trigonal lithium hexafluoroplumbate in P-31m by DFT (PBEsol) => volume 11.4 Å³/atom
cubic ordered ZnSe0.25Te0.75 in P-43m, point defect Te_Se^{0}, 32-atom cell, from the pure elements by r2SCAN+D3(BJ)-ATM+SOC (remark: doubtful: it includes the strain energy of another functional's geometry) => formation energy 0.42 eV